Compound  System  Method  Remark  Solution energy (taking up bixbyite Lu2O3 and giving off monoclinic HfO2) [eV per Lu]
a free-standing (100) film of 6 cation layers cut from polar orthorhombic (Pca21) Hf0.5Zr0.5O2  polar axis c, Hf and Zr in alternate planes, 1×2 cell, bare, doped with 2 Lu for Hf and 1 O vacancy per 51 Å² cell, dopants in the middle layers  one-shot HSE06 on r²SCAN+rVV10 orbitals and geometries  not checked against measurements; includes a rearrangement of a face  0.506